Task: estimate the GW (G0W0@PBE) result for an ultrathin sheet of tin platinum sulfide (Sn$_2$PtS$_6$) [R-3, No. 148] (2 layers).
Answer: calculated smallest direct gap 3.104 eV

Task: estimate the GGA-PBEsol result for lead at the aluminum position in Y-Ga-Al compound YGaAl$_2$ [P4/mmm, No. 123] (1 in 16).
Answer: density of states within about 0.4 eV of the Fermi level 0.354 states/eV per atom

Task: estimate the HSE result for silicon at the gallium position (6-fold site) in Ca-Cu-Ga compound Ca$_3$Cu$_2$Ga$_9$ [Immm, No. 71] (2.78% Si).
Answer: density of states within about 0.4 eV of the Fermi level 0.217 states/eV per atom

Task: estimate the PBEsol+DMFT result for the Mg-Ni-Al compound MgNi$_2$Al [P4/mmm, No. 123].
Answer: largest lasting moment of a d shell in the paramagnet 0.062 μB, largest instantaneous moment of a d shell 0.906 μB and mass enhancement of the quasiparticles 1.212

Task: estimate the GGA-PBEsol result for TaNb2C3 [P4/nmm].
Answer: formation energy -0.65 eV/atom

Q: What does PET-OMat-S (machine-learned potential) give for wurtzite cadmium(II) telluride(10-10) [P6$_3$mc, No. 186] (4.0 Å film)?
A: The surface energy is 0.16 J/m2.

Q: What does GGA-PBEsol give for Al$_2$PAs(11-20) [P-6m2, No. 187] (10.9 Å film) (remark: doubtful)?
A: The density of states within about 0.2 eV of the Fermi level is 0.279 states/eV per atom.

Task: estimate the N12 result for an ultrathin sheet of zirconium titanium iodide (ZrTiI$_4$).
Answer: ionization energy 3.82 eV

Task: estimate the r2SCAN+D3(BJ)-ATM result for an ultrathin sheet of Pd$_2$GeO$_6$ [C2/m, No. 12] (3 layers).
Answer: hole mass (harmonic mean over directions) 2.358 m_e

Task: estimate the r²SCAN result for the (11-20) surface of KBrF6 [R-3m] (3.8 Å film).
Answer: calculated band gap 4.03 eV

Q: What does GGA-PBEsol give for the Zr-Ti-Fe compound ZrTi$_3$Fe$_4$ [P4/mmm, No. 123]?
A: The density of states within about 0.4 eV of the Fermi level is 0.561 states/eV per atom.

Q: What does HSE give for the (001) surface of Ir6CoGa5 [Immm] (6.4 Å film)?
A: The spin polarisation near the Fermi level is 3.00 %.

Q: What does r²SCAN give for Ge substituting for As (6-fold site) in SrAs3 [C2/m] (4.17% Ge)?
A: The density of states within about 0.4 eV of the Fermi level is 0.106 states/eV per atom.

Q: What does r2SCAN+SOC give for yttrium platinum silicide (Y$_2$Pt$_6$Si) [C2/m, No. 12]?
A: The density of states within about 0.2 eV of the Fermi level is 0.371 states/eV per atom.

Task: estimate the GGA-PBEsol result for the (11-20) surface of SnHgS2 [R-3m] (3.6 Å film).
Answer: ionization energy 5.14 eV

Task: estimate the GGA-PBEsol result for the Nb-Fe-Ni-Sn compound Nb$_2$FeNiSn$_2$ [I-42d, No. 122].
Answer: elastic Debye temperature 391.8 K

Q: What does HSE give for a neutral barium monovacancy (3-fold site) in Ba$_4$N$_2$HBr [R-3m, No. 166] (32-atom cell)?
A: The calculated widest gap near the Fermi level is 0.878 eV, the calculated gap between filled and empty levels is 0.327 eV, the net spin moment of the cell is 2 μB and the largest spin moment on one atom is 0.652 μB.

Task: estimate the r²SCAN result for calcium palladium antimonide (Ca$_2$Pd$_3$Sb$_4$) [I4/mmm, No. 139].
Answer: density of states within about 0.4 eV of the Fermi level 0.380 states/eV per atom

Task: estimate the HSE result for a (001)-oriented surface of vanadium titanium oxide (V$_2$TiO$_5$) [Cmcm, No. 63] (14.6 Å film).
Answer: calculated band gap 1.89 eV

Task: estimate the HSE result for a (11-20)-oriented surface of calcium lanthanum nickel germanide (CaLaNi$_4$Ge$_2$) [P-6m2, No. 187] (10.2 Å film).
Answer: density of states within about 0.2 eV of the Fermi level 0.445 states/eV per atom

Task: estimate the GGA-PBEsol result for a (101)-oriented surface of strontium iron phosphide (SrFe$_2$P$_2$) [I4/mmm, No. 139] (10.7 Å film).
Answer: density of states within about 0.2 eV of the Fermi level 0.714 states/eV per atom, spin polarisation near the Fermi level -38.03 % and largest spin moment on one atom 1.595 μB

Task: estimate the vdW-DF-cx result for the (11-20) surface of CoAuIn [P3m1] (6.7 Å film).
Answer: net magnetic moment 0.50 μB/atom

Q: What does WC give for a (10-10)-oriented surface of palladium gold antimonide (PdAuSb$_2$) [P-3m1, No. 164] (7.4 Å film) (remark: doubtful: it includes the strain energy of another functional's geometry)?
A: The surface energy is 0.64 J/m2.

Task: estimate the HSE result for the (100) surface of TaAsO5 [P4/n] (6.6 Å film).
Answer: calculated smallest direct gap 4.645 eV

Task: estimate the r2SCAN+SOC result for germanium at the tin position (site 1 of 2) in Pd-Cu-Sn compound Pd$_{12}$CuSn$_3$ [P4/mmm, No. 123] (1 in 6) (remark: doubtful: it includes the strain energy of another functional's geometry).
Answer: substitution energy 0.39 eV

Task: estimate the SevenNet-0 (machine-learned potential) result for copper gallium bromide (CuGaBr$_4$) [I-4, No. 82].
Answer: elastic constant C44 7.18 GPa and Poisson's ratio (Hill average) 0.211

Q: What does DD-RSH-CAM give for barium strontium hafnium oxide (BaSr$_2$Hf$_3$O$_9$) [P4/mmm, No. 123]?
A: The calculated widest gap near the Fermi level is 6.641 eV and the calculated gap between filled and empty levels is 6.641 eV.

Q: What does MACE-MPA-0 (machine-learned potential) give for Ga$_2$PAs [P4/mmm, No. 123]?
A: The elastic constant C44 is 29.71 GPa, the Poisson's ratio (Hill average) is 0.286, the longitudinal speed of sound in a polycrystal is 4.981 km/s, the transverse speed of sound in a polycrystal is 2.725 km/s and the elastic Debye temperature is 346.5 K.

Q: What does r2SCAN+rVV10 give for a neutral H interstitial in YZr5N6 [C2/m] (36-atom cell, from the pure elements) (remark: doubtful: it includes the strain energy of another functional's geometry)?
A: The formation energy is 1.22 eV.

Task: estimate the r2SCANh result for InAl4Sb5 [Imm2].
Answer: onset of strong absorption (10 per μm) 2.659 eV, reflectance at 589 nm 33.30 %, refractive index at 589 nm 3.729, extinction coefficient at 589 nm 0.030, refractive index at 193 nm 0.985 and extinction coefficient at 193 nm 2.544

Task: estimate the r2SCAN+D3(BJ) result for barium hafnium selenide (Ba$_2$HfSe$_4$) [I4/mmm, No. 139].
Answer: hole mass (harmonic mean over directions) 0.764 m_e

Q: What does HSE give for gallium at the zinc position in barium calcium zinc sulfide (BaCaZnS$_3$) [Cmcm, No. 63] (1 in 6)?
A: The substitution energy is 1.53 eV.